Computed values

1. β-InSe, neutral O in an interstitial position (Oᵢ), in-plane strain: -4.5% biaxial, plane: (0001), cell size: 32 atoms, μ_In at the In-rich limit: PBE+D3(BJ) ΔE_f -0.16 eV
2. beta-Si3N4 (space group P63/m), neutral N vacancy (site 1 of 2), 42-atom cell: optB88-vdW calculated widest DOS gap near the Fermi level E_F 2.323 eV, calculated energy of the lowest unoccupied state relative to the highest occupied state 0.000 eV [experiment: undoped Si3N4 (amorphous): band gap 5.0 eV (stoichiometric)]
3. Al2NP (space group P3m1): DFT-r2SCAN (remark: doubtful: it includes the strain energy of another functional's geometry) formation enthalpy -0.84 eV atom⁻¹
4. GeBi₂Te₄ (space group R3̄m, no. 166), free-standing 2D crystal, 1 monolayer: vdW-DF-cx cleaving energy 0.38 J/m²